DFT results

Calculations on free holes in Tl$_2$SnCl$_6$ (space group Fm-3m) with r²SCAN + SOC yield a Seebeck coefficient S at T = 600 K and doping concentration 1e+18 cm⁻³ of 807 μV/K, a Seebeck coefficient S at T = 600 K and doping concentration 1e+19 cm⁻³ of 609 μV/K, a Seebeck coefficient S at T = 600 K and doping concentration 1e+20 cm⁻³ of 411 μV/K and a Seebeck coefficient S at T = 600 K and doping concentration 1e+21 cm⁻³ of 214 μV/K.